Simulation summary

1. α-Al2O3 (R-3c), Rh on Al's site, charge -1, spin 1/2, about C1 symmetry, nucleus: O with 3 Al at 1.82 to 1.99 Å and 1 Rh at 2.07 Å, 2.07 Å from the atom with the most spin: r²SCAN on HSE06 geometries (remark: in a test radical the isotropic part was over 25% off the all-electron value) isotropic ¹⁷O HFCC -14.9 MHz, anisotropic ¹⁷O hyperfine coupling constant b (A∥ = a + 2b) -2.18 MHz
2. monoclinic ZrO2, In atom occupying a Zr lattice site, charge 0, spin 1/2, about C1 symmetry, nucleus: O with 3 Zr at 2.18 to 2.30 Å and 1 In at 2.20 Å, 2.63 Å from the atom with the most spin: DD-PBE0 on HSE06 geometries (remark: a lower, rearranged state exists) isotropic ¹⁷O HFCC -1.18 MHz, anisotropic ¹⁷O hyperfine coupling constant b (A∥ = a + 2b) -4.13 MHz, quadrupolar coupling constant χ of oxygen-17 -1.41 MHz, Voronoi spin population of the atom 0.022 electrons